Ru(0001) with a (2×2) overlayer of 0.25 ML O in hcp hollow sites, reaction Ru(EtCp)2 → C14H17Ru* + H* (by C-H scission, on the surface's metal atoms; Ru(EtCp)2 = bis(ethylcyclopentadienyl)ruthenium), 1.01 nm² cell, gas at 10 Pa by transition-state theory on optB88-vdW//r2SCAN+rVV10 (remark: r2SCAN+rVV10 missed its lab check on sticking probabilities; crowded by its periodic images) → Arrhenius activation energy of the reaction from the adsorbed state (250 °C) 0.32 eV, log10 of the rate constant of the reaction from the adsorbed state in s⁻¹ (250 °C) 10.6
In-Zn-O in the amorphous phase (In:Zn at. ratio 1:3), In atom (bonded to 5 O at 2.11 to 2.16 Å), defect-free, quenched sample 4 by LAK on r2SCAN geometries (remark: such values missed their lab check, which had only other elements; a learned potential made the glass) → quadrupole coupling C_Q of ¹¹⁵In 213 MHz
W (Im-3m), free-standing (110) nanofilm (thickness 4.04 nm), 18 atomic layers, 300 K, current along [001] by RPBE on rescaled r2SCAN geometries (remark: not checked against measurements) → ballistic conductance per width (Fermi level shifted by -0.2 eV) 47.3 G₀/nm, ballistic conductance per width (Fermi level shifted by -0.1 eV) 47.5 G₀/nm, ballistic conductance per width (Fermi level shifted by +0.1 eV) 53.1 G₀/nm, ballistic conductance per width (Fermi level shifted by +0.2 eV) 58.5 G₀/nm
wurtzite AlN co-doped with Ga (16.7% of cation sites) and Y (16.7% of cation sites), stress-free, one quasi-random Al32Ga8Y8N48 cell by r2SCAN meta-GGA → static permittivity perpendicular to c (at fixed strain) 9.54, static permittivity along c (at fixed strain) 11.52
a-SiO2 slab with 4.1 surface OH per nm², reaction O-H* + Ru(acac)3 → O-Ru(acac)2* + Hacac (Ru(acac)3 = tris(acetylacetonato)ruthenium) at a full inhibitor layer of acetic acid (bound by AcOH + OH* → C2H3O2* + H2O; 3.4 per nm²), 1.45 nm² cell by r2SCAN+rVV10 (remark: an unconfirmed saddle; one patch of a glass that a learned potential made; the slab has a lower form) → Bader charge of the reacting H atom at the transition state 0.68 e, Bader charge of the reacting Ru atom at the transition state 1.66 e
Si at the Σ3 (112) symmetric tilt boundary with a [1-10] tilt axis in fcc rhodium, substituting for Rh, 5.65 solute atoms per nm² by r2SCAN + Landauer transport (remark: this method missed its lab check on pure metals' clean boundaries; the solute changed the boundary's structure; may not be converged) → specific resistance added to the clean boundary's 0.213 fΩ m², specific resistance 0.580 fΩ m², mean electron reflection probability 57.3 %, Landauer conductance per area 0.9881 ×10¹⁵ S/m²
4H-SiC (P63mc), substitutional nitrogen impurity at the carbon site, 4H polytype, hexagonal (h) C site, charge +1 by HSE06 hybrid DFT → on-site force constant of N (in any direction) 19.3 eV/Å²
amorphous InGaZnO4 of low density (5.53 g/cm³), O atom (bonded to 3 In; 3.50 Å from the defect) at interstitial H (charge +1; as a hydroxyl; nearest metals In at 2.7 Å, In at 2.7 Å, Ga at 2.9 Å, In at 3.6 Å and Ga at 4.0 Å) by HSE06 on r2SCAN geometries (remark: such values missed their lab check; a learned potential made the glass) → quadrupole coupling C_Q of ¹⁷O 5.79 MHz
HfZrO4 (Pc), substitutional scandium impurity at the hafnium site complexed with a hydrogen interstitial defect, polar orthorhombic phase, Hf and Zr in alternate (001) planes, charge +1, C1 symmetry, local vibrational mode: the 2nd highest of 3, a bend or wag of H across its bond to O by r2SCAN meta-GGA → harmonic wavenumber 975 cm-1, harmonic wavenumber (¹⁸O in place of ¹⁶O at an O 0.98 Å from the defect's H) 972 cm-1
Au adatom on a free-standing 1T-SnS2 monolayer with a nearest-neighbour S divacancy across the layer, one vacancy in the top and one in the bottom face, where it lands, in a periodic sheet of 46 atoms by HSE06+rVV10 on r2SCAN+rVV10 geometries → highest filled level relative to the vacuum (on the atom's side) -5.69 eV, lowest empty level relative to the vacuum (on the atom's side) -5.12 eV
Ga-Zn-O in the amorphous phase (Ga:Zn at. ratio 2:1), Ga atom (neighbours O at 1.85, 1.85, 1.86 and 1.87 Å; nearest metal Zn at 2.82 Å; 7.81 Å from the defect) at an O vacancy holding one H (charge 0; as H on metal; the missing O was bonded to 2 Ga and 1 Zn; nearest metals Ga at 1.9 Å, Ga at 2.0 Å, Zn at 2.1 Å, Ga at 2.6 Å and Zn at 3.1 Å) by r2SCAN meta-GGA (remark: a learned potential made the glass; this form is never the stable one in HSE06) → net s spin on the atom (in its PAW sphere) 0.005 electrons, net p spin on the atom (in its PAW sphere) 0.004 electrons, net d spin on the atom (in its PAW sphere) 0.001 electrons
isolated Li atom on substrate-free 1H-TaS2 single layer with a through-thickness S divacancy, one S atom missing from each face at the same lateral site by rev-vdW-DF2 (remark: the same calculation in r2SCAN+rVV10 missed its lab check) → energy relative to the free atom (at the transition state for passing through) -0.21 eV, energy relative to bulk Li (at the transition state for passing through) 1.35 eV, energy relative to an adatom on the pristine sheet (at the transition state for passing through) 3.38 eV
gaseous GeF2(OH), name: difluoro(hydroxo)germanium by binary-encounter-Bethe (BEB) theory on Hartree-Fock orbitals with an ωB97M-V threshold (remark: not checked against measurements) → electron-impact ionization rate coefficient (Maxwellian electrons, kT = 2 eV) 4.5e-17 m³/s, electron-impact ionization rate coefficient (Maxwellian electrons, kT = 3 eV) 4.6e-16 m³/s, electron-impact ionization rate coefficient (Maxwellian electrons, kT = 5 eV) 4e-15 m³/s, electron-impact ionization rate coefficient (Maxwellian electrons, kT = 10 eV) 2.8e-14 m³/s
a free-standing (101) film of 4 cation layers cut from anatase (I41/amd) TiO2, 2×1 cell, with 1 NH3 taken up on each face per 39 Å² cell by one-shot HSE06 on r2SCAN+rVV10 orbitals and geometries (remark: not checked against measurements; sensitive to the arrangement of H; the k-mesh can miss a band edge) → ionisation energy (face with the higher vacuum level) 6.46 eV, ionisation energy (face with the lower vacuum level) 6.43 eV
gas-phase reaction HfCl3(NHiPr) → HfHCl3 + HN=CMe2 by transition-state theory on CCSD(T)//PBE0-D3(BJ) (remark: not checked against measurements; the saddle lies below the separated products) → log10 of the high-pressure rate constant in s⁻¹ (200 °C) -5.0, log10 of the high-pressure rate constant in s⁻¹ (300 °C) -1.6, log10 of the high-pressure rate constant in s⁻¹ (400 °C) 0.6
In-Zn-O in the amorphous phase (In:Zn at. ratio 5:1), In atom (bonded to 6 O at 2.14 to 2.32 Å), defect-free, quenched sample 2 by r2SCAN meta-GGA (remark: such values missed their lab check, which had only other elements; a learned potential made the glass) → quadrupole coupling C_Q of ¹¹⁵In -124 MHz, field-gradient asymmetry η 0.42
gas-phase reaction Ir(EtCp)(cod) → Ir(EtCp) + cod, cod: 1,5-cyclooctadiene by a collision-limit estimate on CCSD(T)//PBE0-D3(BJ) with Lindemann falloff (remark: not checked against measurements; the products need a change of spin) → log10 of an upper bound on the rate constant in s⁻¹ (300 °C, in 100 Pa of N2) -23.8
the reaction CHCHC* → CHC* + CH* on Ir(111) by harmonic transition-state theory on rev-vdW-DF2 (remark: this method missed its lab check on barriers) → log10 of the forward rate constant in s⁻¹ (200 °C) 0.6, log10 of the forward rate constant in s⁻¹ (300 °C) 2.9, log10 of the forward rate constant in s⁻¹ (400 °C) 4.5, log10 of the backward rate constant in s⁻¹ (300 °C, per site at unit coverages) 1.8
gas-phase dissociative ionization e⁻ + SiCl2(NEtMe) → SiCl(NEtMe)⁺ + Cl + 2 e⁻ by PBE0-D3(BJ)//ωB97X-D3(BJ) (remark: not checked against measurements) → thermochemical threshold energy at 0 K 11.08 eV
F⁻ coordination to aqueous [AlF(H2O)5]²⁺ forming [AlF2(H2O)4]⁺ and releasing H2O by r2SCAN-D4/SMD//B3LYP-D4 with no outer waters (remark: the same calculation in ωB97M-V/SMD missed its lab check; the method's mean absolute error on like measurements is 8.8 log units) → log10 of the binding constant at 25 °C 24.8
bare Cu(111), C atom (bonded to 3 H and Si; one of 3 alike) of intact adsorbed SiMe3(OMe), coverage 1.14 per nm² by RPBE ΔSCF on r2SCAN+rVV10 geometries (remark: its lab check passed, but had no case like this; the hole is probably overscreened in this small cell) → core-level C 1s binding energy (from the Fermi level, calibrated to one measured line) 284.10 eV
Al3Sc (Pm-3m), dissolved Rh, rich limits set by the pure elements or spontaneous vacancies, ignoring other compounds by RPBE on r2SCAN geometries (remark: the same calculation in r2SCAN missed its lab check) → equilibrium activation energy of diffusion by Al vacancies, from its most stable site (Al-rich) 2.91 eV, equilibrium activation energy of diffusion by Al vacancies, from its most stable site (Sc-rich) 2.33 eV
SiO2 on Si(001) (model 3), O atom (bonded to 1 H at 1.05 Å and 2 Si at 1.72 Å; bonded to the added H; 4.2 Å into the amorphous SiO2 from the interface) at interstitial H (charge +1; 4.8 Å into the amorphous SiO2 from the interface) in a stack by HSE06 ΔSCF (remark: atoms' shifts narrowly missed their lab check; one small model of the interface) → core-level O 1s binding-energy shift (relative to the mean line inside the amorphous SiO2 without the defect) 2.92 eV
gas-phase reaction AsMe2(SiH3) → AsMe2 + SiH3 by r2SCAN-D4//PBE0-D3(BJ) → bond dissociation enthalpy at 298 K 247.4 kJ/mol